Simulation summary

Within r²SCAN+rVV10, LiAuO₂ [C2/m] is found to have a density of 8.89 g/cm³, an energy above competing phases of 79 meV/atom and a cohesive energy of 3.75 eV/atom.